DFT results

According to MACE-MPA-0+D3(BJ) (machine-learned potential), a (100) slab of Mg1 Te3 Zn2 (space group I4̄m2) (6.5 Å thick film) has a surface energy of 0.43 J/m2. According to HSE06, a (110) slab of Ca1 La2 Ni2 (space group Cmmm) (12.1 Å thick film) has a vacuum work function of 2.57 eV. At the r2SCAN+rVV10 level, F2 H4 K3 Sc1 (space group P1̄) (remark: doubtful) shows a directional harmonic mean hole mass ⟨1/mh*⟩⁻¹ of 1.877 m_0. At the MS-B86bl level, a (001) slab of Nb1 Sn1 Ti2 (space group Cmcm) (7.1 Å thick film) (remark: doubtful: it includes the strain energy of another functional's geometry) shows a surface energy of 1.87 J/m2.